Computed values

With r2SCAN, we obtain for the (110) face of Mg4CuO5 (space group I4/mmm, #139) (4.2 Å film) a net moment of 0.10 μB per atom.
With HSE12s, we obtain for the (100) face of Zr3Cr2N5 (space group C2/m, #12) (13.1 Å film) a net moment of 0.59 μB per atom.
With HSEsol, we obtain for MnCoPd2Ni8 (space group P-1, #2) a net moment of 1.11 μB per atom.
Calculations on ScNi5 (space group P6/mmm, #191) with r2SCAN yield a net moment of 0.31 μB per atom.
Calculations on the (110) face of PdNi4Cu4 (space group I4/mmm, #139) (10.7 Å film) with r2SCAN yield a net moment of 0.32 μB per atom.
With PBEsol+U, we obtain for Ba2CuGe2O7 (space group P-421m) a net moment of 0.08 μB per atom.
With rVV10, we obtain for a 2D sheet of CuAsF5 (space group C2/c, #15) (2 layers) (remark: not the ground state) a net moment of 0.14 μB per atom.
With PBEsol+SOC, we obtain for Pr2CuO4 (praseodymium cuprate) (space group I4/mmm, #139) a net moment of 0.49 μB per atom.
Calculations on the (10-10) surface of Fe5Si (space group P-3m1) (13.6 Å film) with HSE06 yield a net moment of 2.28 μB per atom.
With WC, we obtain for CsMnVCl6 (space group P312, #149) a net moment of 0.78 μB per atom.
Calculations on the (10-11) face of ScFe6Ge6 (space group P6/mmm, #191) (11.3 Å film) with PBEsol (remark: not the ground state) yield a net moment of 0.72 μB per atom.
With LDA, we obtain for CrMnIrSi (space group F-43m) (remark: doubtful) a net moment of 0.50 μB per atom.